Calculated properties

| formula | symmetry | case | method | calculated E_gap [eV] | measured |
|---|---|---|---|---|---|
| Au2Cu2InBi | I4mm | - | DFT-LDA | 0.0 | - |
| SnO2 | P3221 | on the lattice of TiO2 | HSE06 hybrid DFT | 3.5 | unstrained SnO2 (P42/mnm): band gap 3.5 eV (approximate) |